Within GGA-PBE, CuAu-ordered Ga2PAs in P-4m2 (+1% biaxial strain in the (100) plane) is found to have a total energy per atom referenced to zero strain of 1.916 meV atom⁻¹ and an average in-plane normal stress (+ tensile, − compressive) of 1.502 GPa. Within GGA-PBEsol, rhombohedral Ni3La in R-3m ((0001) biaxial strain, ε = -0.5%) is found to have a total energy per atom referenced to zero strain of 0.515 meV atom⁻¹ and an average in-plane normal stress (+ tensile, − compressive) of -1.186 GPa. Within MACE-MPA-0 (machine-learned potential), orthorhombic AlInCdO4 in Imma ((001) biaxial strain, ε = +3%) is found to have a total energy per atom referenced to zero strain of 9.346 meV atom⁻¹ and an average in-plane normal stress (+ tensile, − compressive) of 3.942 GPa. Within MACE-MPA-0 (machine-learned potential), spinel zinc gallate ([111] axis strained uniaxially by +3%) is found to have a total energy per atom referenced to zero strain of 7.515 meV atom⁻¹ and a uniaxial stress (tension positive) of 7.489 GPa. monoclinic Ti5ZrN4O6 in Cm ((001) biaxial strain, ε = -0.5%) was studied in MACE-MPA-0+D3(BJ) (machine-learned potential), where its total energy per atom referenced to zero strain equals 0.655 meV atom⁻¹ and its average in-plane normal stress (+ tensile, − compressive) equals -1.755 GPa. cubic Ga4ZnCdO8 in F-43m ((110) biaxial strain, ε = -3.6%) was studied in GGA-PBEsol, where its total energy per atom referenced to zero strain equals 26.77 meV atom⁻¹ and its average in-plane normal stress (+ tensile, − compressive) equals -10.61 GPa. Within MACE-MPA-0 (machine-learned potential), tetragonal HZO in P-4m2 ((001) biaxial strain, ε = -1.5%) is found to have a total energy per atom referenced to zero strain of 8.956 meV atom⁻¹ and an average in-plane normal stress (+ tensile, − compressive) of -8.455 GPa. orthorhombic ZnMg2CdO4 in Amm2 (+2.4% (001) biaxial strain, out-of-plane dimension fixed) was studied in GGA-PBEsol, where its total energy per atom referenced to zero strain equals 11.40 meV atom⁻¹ and its average in-plane normal stress (+ tensile, − compressive) equals 5.631 GPa. ilmenite-type zinc metasilicate in R-3 ([1-100] axis strained uniaxially by -1.5%) was studied in GGA-PBE, where its total energy per atom referenced to zero strain equals 1.934 meV atom⁻¹ and its uniaxial stress (tension positive) equals -4.380 GPa. Within GGA-PBEsol, trigonal Zn2MgTe3 in P3m1 ((11-20) biaxial strain, ε = -0.8%) is found to have a total energy per atom referenced to zero strain of 1.023 meV atom⁻¹ and an average in-plane normal stress (+ tensile, − compressive) of -0.635 GPa. Within MACE-MPA-0 (machine-learned potential), NaCl-type lithium hydride ([110] axis strained uniaxially by +3%) is found to have a total energy per atom referenced to zero strain of 2.000 meV atom⁻¹ and a uniaxial stress (tension positive) of 2.579 GPa. orthorhombic Sn2GeSiO8 in Cmmm (ε = -3% along [010], all other strain components zero) was studied in rigid-ion Morse (force field), where its total energy per atom referenced to zero strain equals 15.99 meV atom⁻¹ and its uniaxial stress (tension positive) equals -17.31 GPa. ZrO2 in P42/nmc (-0.75% uniaxial strain along [110]) was studied in GGA-PBE, where its total energy per atom referenced to zero strain equals 0.848 meV atom⁻¹ and its uniaxial stress (tension positive) equals -2.973 GPa. Within EAM (force field), rhombohedral AgMg in R-3m ((0001) biaxial strain, ε = -4.5%) (remark: doubtful: it relaxed to a cell whose proportions differ from the given one's by over 8%) is found to have a total energy per atom referenced to zero strain of 40.42 meV atom⁻¹ and an average in-plane normal stress (+ tensile, − compressive) of -8.546 GPa. Within PBE+D3(BJ), trigonal platinum disulfide in P-3m1 ([1-100] axis strained uniaxially by +1%) is found to have a total energy per atom referenced to zero strain of 0.931 meV atom⁻¹ and a uniaxial stress (tension positive) of 1.764 GPa. baddeleyite titanium dioxide (sheared by +1.5% between the [001] and [010] axes) was studied in GGA-PBE, where its total energy per atom referenced to zero strain equals 0.313 meV atom⁻¹ and its shear component of the stress tensor equals 0.664 GPa.